MgCd3S4 (R3m), biaxial ε∥ = -3%, (10-10) plane by DFT-HSE06 → theoretical energy band gap 2.41 eV
LiCuHfBr6 (R3) by optB88-vdW → average volume per atom 27.1 A^3/atom
B2 NiMn by DFT-PBEsol → density of states N(E) averaged over approximately EF ± 0.4 eV 0.796 states/eV per atom, spin polarization ratio near the Fermi energy -42.35 %, max. atomic spin moment ms 3.436 μ_B
Li4Si2SeS5 (P1) by DFT-r2SCAN → highest Γ-point phonon frequency of the simulation cell 592.5 cm^-1, energy of mixing ΔE_mix (reference states: Li2SiSe3 and Li2SiS3, both in space group Cc) -3.668 meV atom⁻¹